First-principles data

Q: What does GGA-PBEsol give for cubic BiNa2Cs (Fm-3m) (on the lattice of CsNa2Sb)?
A: The calculated bandgap energy is 0.24 eV.

Q: What does HSE give for monoclinic K4SiCN4 (C2/m)?
A: The calculated bandgap energy is 2.41 eV.

Task: estimate the WC result for A15 V3As.
Answer: calculated bandgap energy 0.00 eV
In experiments on it, the band gap is 0 eV (A15, a metal, no gap).

Q: What does HSE give for trigonal InCsTe (P3m1)?
A: The calculated bandgap energy is 1.50 eV.